Calculated properties

compound	symmetry	theory	refractive index in the long-wavelength limit	ε_inf	refractive index at 589 nm	birefringence in the long-wavelength limit	optical anisotropy Δn (589 nm)	Abbe coefficient	experiment
Bi2Ti2O7	C2/m, No. 12	r²SCAN shifted to the HSE06 gap + SOC	2.26	5.09	2.35	0.061	0.078	18	-
alpha-BeI2	Ibam, No. 72	r²SCAN shifted to the HSE06 gap + SOC	1.99	3.95	2.04	0.075	0.083	27	refractive index = 1.954 (orthorhombic, at 589 nm, middle principal value)